Simulation summary

* Si(100)-(2×1):H with one H per dimer atom versus amorphous SiO2 with 4.1 OH nm⁻², initial uptake of bis(tert-butylimido)bis(dimethylamido)molybdenum with no inhibitor, precursor pressure of 10 Pa: transition-state theory on ωB97M-V//r2SCAN+rVV10 (no better than guessing on published processes) (remark: r2SCAN+rVV10 missed its lab check on sticking probabilities; first steps on ideal surfaces, not a film's selectivity; one patch of a glass that a learned potential made; the limits are for a further step that takes 1 s or no time; the slab has a lower form; this approach missed its lab check on selectivity; uptake on H-terminated Si may be too high; uptake on SiO2 may be too high) lower-limit uptake-rate ratio of hydrogen-passivated silicon to SiO2 at 150 °C (log10 scale) -7.2, lower-limit uptake-rate ratio of hydrogen-passivated silicon to SiO2 at 250 °C (log10 scale) -7.0, lower-limit uptake-rate ratio of hydrogen-passivated silicon to SiO2 at 350 °C (log10 scale) -6.9, upper-bound log10 relative uptake rate on H-passivated Si with respect to SiO2 at 150 °C -2.6, upper-bound log10 relative uptake rate on H-passivated Si with respect to SiO2 at 250 °C -3.3, upper-bound log10 relative uptake rate on H-passivated Si with respect to SiO2 at 350 °C -3.8